Calculated properties

A two-dimensional crystal of ordered W<sub>0.5</sub>Mo<sub>0.5</sub>S<sub>1.5</sub>Se<sub>0.5</sub> (+2% uniaxial strain in its plane, at right angles to a shortest lattice vector, other dimensions held) was studied in HISS, where its calculated VBM–CBM gap equals 2.08 eV.